DFT results

With DFT-HSE06, we obtain for hexagonal MoCu2 in P6/mmm a lowest Γ-point phonon frequency excluding acoustic modes (imaginary reported as negative) of 60.71 1/cm.
With DFT-PBEsol, we obtain for NbPd2Zn in Fmmm (on the lattice of VPd2Zn) a mean NN distance of 2.676 Å and a ⟨d⟩ from the Nb site to its 12 NNs of 2.699 Å.
Calculations on HgCd2Te3 in Pmn21 with DFT-HSE06 yield a calculated bandgap of 0.85 eV.
With DFT-r2SCAN, we obtain for triclinic Na2YCuI5Br in P1 a ΔHf of -1.46 eV/atom.